Calculated properties

compound & symmetry & system & method & remark & result \\
\hline
Sc5ZrRh6 & C2/m & Ag substituting for Rh (next to 6 Sc and 2 Zr), 1 in 18 & r2SCAN & - & DOS within ~0.4 eV of EF 0.523 states/eV per atom \\
TaCo2Al & Fm-3m & W substituting for Al, 1 in 8 & LDA (VWN) & - & DOS within ~0.4 eV of EF 0.802 states/eV per atom; degree of spin polarisation around EF -9.60 %; total magnetization of the cell 16.07 Bohr magnetons; largest single-site spin moment (m_max) 1.057 Bohr magnetons \\
Ru5PdGa6 & Immm & - & PBEsol & - & lowest q = 0 optical phonon frequency ν_opt (minus sign if imaginary) 83.46 cm-1 \\
CrTiC & P-62m, No. 189 & nitrogen substitutional on carbon (NC) (9-fold site), 1/9 substitution & r2SCAN & - & DOS within ~0.4 eV of EF 0.434 states/eV per atom; degree of spin polarisation around EF -62.52 %; total magnetization of the cell 10.71 Bohr magnetons; largest single-site spin moment (m_max) 1.509 Bohr magnetons \\
Zr2N2O & I4/mmm & - & r2SCAN+D3(BJ)-ATM & doubtful & average electron effective mass 0.37 m₀ \\
SnZnRhRu(110) slab & F-43m, No. 216 & 4.4 Å thick & HSE06 & - & computed band gap 0.00 eV \\
CuRh2Zr & P4/mmm, No. 123 & zinc substitutional on copper (ZnCu), 1/8 substitution & r2SCAN & - & substitutional energy -0.89 eV \\
Ga4AgBa2Ge3 & P-4m2, No. 115 & neutral gallium antisite on the germanium site (GaGe) (5-fold site), 30-atom supercell & PBEsol & - & DOS within ~0.4 eV of EF 0.351 states/eV per atom \\
Pt2W & Immm, No. 71 & calcium substitutional on platinum (CaPt), x_Ca = 10% & r2SCAN & - & a 2.803 Å; length of lattice vector b 4.019 Å; length of lattice vector c 8.409 Å; average nearest-neighbor distance at the 12-coordinate dopant site 2.899 Å; volume change per atom 4.127 % \\
WTa4(100) slab & I4/m, No. 87 & 10.9 Å thick & HSE06 & - & electron work function 4.07 eV \\
GaAlLu2Zn2Se2Te6 & P1, No. 1 & - & HSE12 & - & computed band gap 1.90 eV \\
BaCuGe3 & I4mm & La substituting for Ba, 1 in 5 & r2SCAN & - & a 4.557 Å; length of lattice vector c 10.05 Å; average nearest-neighbor distance at the 18-coordinate dopant site 3.437 Å; volume change per atom -1.507 % \\
Ni2PdCo3(11-20) slab & P3m1, No. 156 & 6.3 Å thick & HSE06 & - & net spin moment 1.39 μB per atom \\
NaMoF6 & Fm-3m & (001) surface, 12.5 Å film & r2SCAN & doubtful: the run may have ended in a false, metastable or unconverged electronic or spin state & electron work function 6.01 eV \\
Cd7ZnHg2S4Se6 & Cm, No. 8 & - & PET-OMAD-S (machine-learned potential) & - & shear modulus (VRH average) 16.07 GPa; VRH-averaged elastic modulus E 43.92 GPa; highest zone-center phonon frequency of the computed cell 297.2 cm-1; alloy formation enthalpy from the R3m parent compounds HgZn4S2Se3 and HgCd4S2Se3 1.809 meV per atom; Poisson's ratio (Voigt–Reuss–Hill average) 0.367; isotropic aggregate VP 3.606 km s⁻¹ \\
AgNCO & R3m & neutral N vacancy, 32-atom cell & PBEsol & - & total magnetization of the cell 0.985 Bohr magnetons; largest single-site spin moment (m_max) 0.180 Bohr magnetons \\
GaPd8Ge2 & Immm, No. 71 & cadmium substitutional on palladium (CdPd) (next to 2 Ga, 2 Ge and 7 Pd), x_Cd = 12.5% & r2SCAN & - & DOS within ~0.4 eV of EF 0.283 states/eV per atom \\
Y2La4O9 & P1, No. 1 & fluorine substitutional on oxygen (FO) (site 8 of 9), 1/18 substitution & HISS & - & computed max. energy gap near EF 4.283 eV; computed energy of the lowest unoccupied state relative to the highest occupied state 1.343 eV; total magnetization of the cell 1 Bohr magnetons; largest single-site spin moment (m_max) 0.064 Bohr magnetons \\
PdPtTe2Se2(010) slab & Pc, No. 7 & 19.6 Å thick & HSE06 & doubtful: it includes the strain energy of another functional's geometry & surface energy per unit area 0.17 J m⁻² \\
TlTaF6 & R-3 & neutral H interstitial, 32-atom cell, from the pure elements & AM05 & doubtful: it includes the strain energy of another functional's geometry & ΔEf 2.24 eV \\
TlOCl & Pmmn, No. 59 & 2D form, 1-layer-thick film & vdW-DF3-opt2 & - & EA 6.52 eV \\
Ag8LaTe6 & R-3, No. 148 & - & r2SCAN & - & lowest q = 0 optical phonon frequency ν_opt (minus sign if imaginary) 19.70 cm-1 \\
Bi2STeI2 & - & bromine substitutional on iodine (BrI) (site 2 of 2) in a sheet, 1/12 substitution & vdW-DF-cx & doubtful & EA 4.85 eV \\
Ag3PSe4 & P-43n, No. 218 & silicon substitutional on phosphorus (SiP), 1/4 substitution & MACE-MPA-0 (machine-learned potential) & - & substitutional energy -1.43 eV \\
YLaAsSb(11-20) slab & R3m, No. 160 & 6.5 Å thick & r2SCAN+SOC & - & VBM depth below vacuum 3.69 eV \\
Hf3SSe2Te3 & R3, No. 146 & 2D form, 2 layers thick & BEEF-vdW & - & DOS within ~0.2 eV of EF 0.181 states/eV per atom \\
IrAl3 & P63/mmc & Hf substituting for Ir, 5.56% Hf & BEEF-vdW & - & DOS within ~0.4 eV of EF 0.226 states/eV per atom \\
HfLa4As5(110) slab & I4, No. 79 & 13.3 Å thick & PET-OMat-S (machine-learned potential) & - & surface energy per unit area 0.84 J m⁻² \\
BiTlNa2I6 & R3, No. 146 & neutral iodine monovacancy (VI) (site 2 of 2), 30-atom supercell & r2SCAN+D3(BJ) & - & total magnetization of the cell 1 Bohr magnetons; largest single-site spin moment (m_max) 0.473 Bohr magnetons \\
CuAcF6 & R-3m, No. 166 & - & PBEsol & - & C44 39.44 GPa; largest single-site spin moment (m_max) 1.070 Bohr magnetons; Poisson's ratio (Voigt–Reuss–Hill average) 0.321; isotropic aggregate VP 4.951 km s⁻¹; speed of sound (shear waves, polycrystal) 2.544 km s⁻¹; elastic-constant Debye temperature TD 365.3 K \\
SrCaY4O8 & Amm2 & - & LDA & doubtful: it includes the strain energy of another functional's geometry & formation energy from the elements -3.69 eV atom⁻¹ \\
Ni6In2C & Fm-3m & - & PBEsol & without LO-TO splitting & highest optical phonon frequency at Γ 633 cm-1 \\